Calculated properties

ordered PdGe0.5Si0.5(100) surface (space group #31), 5.2 Å film | GGA-PBE | mean nearest-neighbour distance 2.438 Å | distance between the top and bottom atomic planes of the slab 3.363 Å | minimum atomic pair distance r_min 2.391 Å
ordered Hf0.5Ti0.5O2(100) surface (space group #12), 18.3 Å film | GGA-PBE | mean nearest-neighbour distance 1.913 Å | distance between the top and bottom atomic planes of the slab 18.20 Å | minimum atomic pair distance r_min 1.814 Å
vacancy-ordered double perovskite Rb2WCl6 (space group Fm-3m), (111) surface, 5.7 Å film | GGA-PBEsol | mean nearest-neighbour distance 2.582 Å | distance between the top and bottom atomic planes of the slab 2.727 Å | minimum atomic pair distance r_min 2.365 Å
BaSn5, (11-20) film, about 8 Å thick, with Au for the outermost Sn | GGA-PBEsol | mean nearest-neighbour distance 2.929 Å | thickness between the outermost atoms 5.012 Å | nearest-neighbor distance between a substituted site and the rest of the film 2.745 Å
Ti2NbN3(001) surface (space group #139), 6.4 Å film | GGA-PBEsol | mean nearest-neighbour distance 2.073 Å | distance between the top and bottom atomic planes of the slab 4.466 Å | minimum atomic pair distance r_min 2.000 Å
antifluorite Ir2P(111) surface, 16.1 Å film | GGA-PBE | mean nearest-neighbour distance 2.403 Å | distance between the top and bottom atomic planes of the slab 14.32 Å | minimum atomic pair distance r_min 2.389 Å
E-phase TiNiSi(100) surface, 9.2 Å film | GGA-PBE | mean nearest-neighbour distance 2.380 Å | distance between the top and bottom atomic planes of the slab 8.882 Å | minimum atomic pair distance r_min 2.238 Å
alpha-NaVO3(001) surface (space group #15), 8.3 Å film | GGA-PBEsol | mean nearest-neighbour distance 1.820 Å | distance between the top and bottom atomic planes of the slab 7.516 Å | minimum atomic pair distance r_min 1.624 Å